In on Sn's site next to In on Sn's site in rutile SnO2 [P42/mnm] (charge 0, spin 1, about Cs symmetry, nucleus: Sn with 6 O at 2.01 to 2.13 Å, 2.13 Å from the atom with the most spin) was studied in PBEsol on HSE06 geometries (remark: not a gapped ground state in this method; the isotropic part lacks core polarization), where its a_iso(¹¹⁹Sn) equals 96.1 MHz and its ¹¹⁹Sn dipolar hyperfine coupling T (A∥ = a_iso + 2T) equals 2.34 MHz.